When Ca(Sr) in Sr2AuZn4Ge3 (C222) (sublattice concentration 1/6) is calculated with DFT (PBEsol), the density of states within about 0.4 eV of the Fermi level is 0.284 states/eV per atom.
When a neutral Ti interstitial in ScTi3 (P63/mmc) (24-atom cell) is calculated with DFT (r2SCAN), the density of states within about 0.4 eV of the Fermi level is 1.141 states/eV per atom.
When polydymite (trinickel tetrasulfide) is calculated with DFT (r2SCAN), the density of states within about 0.4 eV of the Fermi level is 0.584 states/eV per atom.
When V2MnPd8 (C2/m) is calculated with r²SCAN+rVV10, the density of states within about 0.4 eV of the Fermi level is 0.790 states/eV per atom, the spin polarisation near the Fermi level is 31.93 % and the largest spin moment on one atom is 4.308 μB.
We ran GAM on Sc5PAs4 (Immm) and found that its density of states within about 0.4 eV of the Fermi level is 0.171 states/eV per atom.
When Co(Ni) (next to 4 Fe and 8 Ni) in Fe3Pt2Ni7 (P4/mmm) (sublattice concentration 1/28) is calculated with DFT (r2SCAN), the density of states within about 0.4 eV of the Fermi level is 0.594 states/eV per atom, the spin polarisation near the Fermi level is -58.01 %, the net spin moment of the cell is 64.2 μB and the largest spin moment on one atom is 3.343 μB.
When neutral v(Ga) in Ba3GaO5 (I4/mcm) (simulation box of 36 atoms) is calculated with DFT (r2SCAN), the density of states within about 0.4 eV of the Fermi level is 0.745 states/eV per atom.
We ran DFT (r2SCAN) on Co(Si) in TaSi2 (tantalum disilicide) (P3212) (sublattice concentration 1/18) and found that its density of states within about 0.4 eV of the Fermi level is 0.299 states/eV per atom, its spin polarisation near the Fermi level is -10.58 %, its net spin moment of the cell is 1.74 μB and its largest spin moment on one atom is 1.611 μB.